DFT results

[r2SCAN+rVV10//rev-vdW-DF2] the reaction CH3CH* → CH2CH* + H* on Ru/Si-terminated CsCl-type RuSi(110) (remark: not checked against measurements): energy of reaction with all species adsorbed separately = -0.20 eV
[r2SCAN+rVV10//rev-vdW-DF2] scission of surface-bound Ti(CH3)(NH2)Cl3 into surface-bound Ti(CH3)Cl3 and NH2 on the N/Ti termination of TiN(100) (remark: this method puts whole depositions too far uphill): energy of reaction with all species adsorbed separately = 0.21 eV
[rev-vdW-DF2] *CH3CHCH2 → *CH2CHCH2 + *H on the Co/Si-terminated CoSi(100) facet (remark: not checked against measurements): energy of reaction with all species adsorbed separately = 0.11 eV
[rev-vdW-DF2] dissociation step Zn(C2H5)(a) → Zn(a) + C2H5(a) on molybdenum (110) (remark: this method puts whole depositions too far uphill): energy of reaction with all species adsorbed separately = -0.79 eV
[HSE06-D3(BJ)//r2SCAN+rVV10] a-HfO2 with an OH site density of 6.7 sites/nm², reaction O-[C3H9Si]* + Hf(NMe2)4 → O-Hf(NMe2)3* + [C3H9Si]NMe2 (Hf(NMe2)4 = tetrakis(dimethylamido)hafnium) at a full inhibitor layer of (dimethylamino)trimethylsilane (bound by SiMe3(NMe2) + H* → SiC3H9* + C2H7N; 2.5 per nm²), less one molecule per cell,, lateral cell area: 1.19 nm² (remark: not checked against measurements; one patch of a glass that a learned potential made; other bonds change too): reaction energy from the separated reactants to the adsorbed products = -1.72 eV, reaction energy from the separated reactants to the separated products = -0.69 eV
[r2SCAN+rVV10//rev-vdW-DF2] SiHN(CH3)2* → N(CH3)2* + SiH* on Si-terminated tetragonal MoSi2(112) (remark: not checked against measurements; the surface itself rearranges): energy of reaction with all species adsorbed separately = 0.00 eV
[r2SCAN+rVV10//rev-vdW-DF2] cyclo[C(CHCH2)CHCHCHCHCH](ads) + O(ads) → cyclo[C(CHCH)CHCHCHCHCH](ads) + OH(ads) on Ru(10-15) (remark: not checked against measurements): energy of reaction with all species adsorbed separately = 0.24 eV
[r2SCAN+rVV10//rev-vdW-DF2] reaction Al(N(CH3)2)3Br* → Al(N(CH3)2)2Br* + N(CH3)2* on Al-terminated γ-TiAl(110) (remark: this method puts whole depositions too far uphill; the slab's lower magnetic state isn't used): energy of reaction with all species adsorbed separately = -0.60 eV
[r2SCAN on r2SCAN+rVV10 geometries] hydrogenated amorphous silicon carbon nitride (SiCN:H) with 21 at.% H (model composition Si46N32C26H28), reaction Si-N + H2O → Si-OH + H-N of one molecule with one Si-N bond, 3 typical bonds, averaged (remark: the same calculation in r2SCAN+rVV10 missed its lab check on reaction energies; the glass is a bond-switching model; this glass's gap and easiest reactions may be those of defects; many such bonds gave no path; at some sites the attacked bond doesn't fully break): energy of the product minus that of the free molecule plus the empty glass = 1.18 eV
[optB88-vdW//rev-vdW-DF2] the reaction H2* → 2 H* on Rh(111) precovered with 7.0 Cl per nm², 1.01 nm² cell (remark: not checked against measurements): energy of reaction with all species adsorbed separately = -0.31 eV
[ωB97M-V//r2SCAN+rVV10] Si-CH3-terminated amorphous SiO2 (4.1 groups per nm²), reaction aniline → NHPh* + H* (by N-H scission, opening one of the surface's Si-O bonds), lateral cell area: 1.45 nm² (remark: not checked against measurements; may include the release of crowding strain; one patch of a glass that a learned potential made; the slab may have a lower form): reaction energy from the separated reactants to the adsorbed products = -0.50 eV
[RPBE//rev-vdW-DF2] the reaction SiHN(C(CH3)(NCH3))(CH3)* → SiN(C(CH3)(NCH3))(CH3)* + H* on Sc/Si-terminated ScSi(010) (axes c < a < b) (remark: not checked against measurements; the program warned about an electronic state): energy of reaction with all species adsorbed separately = -0.23 eV